First-principles data

When diffusion of the interstitial O along the coincidence interface of C54 TiSi2(001) with N-terminated wurtzite AlN(000-1) (4 surface cells matched to 9, twisted by 0.1°, AlN under 2.5% and 1.9% strain, shortest axis taken as a and longest as c) is calculated with GGA-PBEsol (remark: the same calculation in r2SCAN missed its lab check; an idealized interface), the defect segregation energy, E_seg, from the TiSi2 bulk to the boundary (negative for attraction) is -2.74 eV.
When diffusion of the pair of substitutional Co and a vacancy on Si sites along the (131) twin boundary in C54 TiSi2 (with a the shortest axis and c the longest) is calculated with RPBE (remark: not checked against measurements), the defect segregation energy, E_seg, from the TiSi2 bulk to the boundary (negative for attraction) is -2.00 eV.
When diffusion of the interstitial H along the coincidence interface of C54 TiSi2(001) with Ti-terminated TiN(111) (matched at 7:19 surface cells, rotated by 4.2°, TiN strained by -3.1% and -3.6%, with a the shortest axis and c the longest) is calculated with r²SCAN (remark: this method missed its lab check; an idealized interface; the host has moments that may be an artifact; not relaxed in its magnetic state; the interface was relaxed in a higher electronic state), the defect segregation energy, E_seg, from the TiSi2 bulk to the boundary (negative for attraction) is -1.10 eV.
We ran r²SCAN on diffusion of the interstitial C along the coincidence interface of C54 TiSi2(001) with Ta-terminated WC-type TaN(0001) (7 surface cells matched to 19, twisted by 4.2°, TaN under -1.2% and -1.8% strain, shortest axis taken as a and longest as c) (remark: this method missed its lab check; an idealized interface; the host has moments that may be an artifact; not relaxed in its magnetic state) and found that its defect segregation energy, E_seg, from the TiSi2 bulk to the boundary (negative for attraction) is -2.19 eV.